rev-vdW-DF2 run on (CH3)2NNH2* dissociation to CH3N(CH2)NH2* and H* on the Ru(0001) surface with 1.9 preadsorbed EtCp ligands per nm², 1.59 nm² cell (remark: this method missed its lab check on clean surfaces' barriers; the clean surface's cell may differ in width) finished: change in transition-state energy from the clean surface, with both energies relative to the gas = 0.84 eV
RPBE//rev-vdW-DF2 run on surface reaction MoCl4_ads → MoCl3_ads + Cl_ads on Mo(110) with 8.0 × 10¹⁴ cm⁻² of preadsorbed Cl, 1.12 nm² cell (remark: the barrier may be far too high, as the path may not begin at the reactant's lowest pose) finished: change in transition-state energy from the clean surface, with both energies relative to the gas = 6.16 eV